{"compound": "a-Al₂O₃ slab with 7.2 surface OH per nm²", "system": "reaction O-H* + Ru(EtCp)2 → O-Ru(EtCp)* + EtCpH (Ru(EtCp)2 = bis(ethylcyclopentadienyl)ruthenium) at a full inhibitor layer of butylphosphonic acid (bound by BuPO3H2 + OH* → PC4H10O3* + H2O; 5.4 per nm²), 10 Pa gas pressure, 1.11 nm² cell", "method": "transition-state theory on rev-vdW-DF2//r²SCAN+rVV10", "remark": "not checked against measurements; from a constrained structure, not a true saddle; one patch of a glass that a learned potential made; the final products' energy is unknown; the reference layer relaxed to a lower form; the slab has a lower form; with estimated vibrations", "log10 of the net rate per site in s⁻¹, ignoring competing reactions (150 °C)": -146.9, "log10 of the net rate per site in s⁻¹, ignoring competing reactions (250 °C)": -119.3, "log10 of the net rate per site in s⁻¹, ignoring competing reactions (350 °C)": -100.5}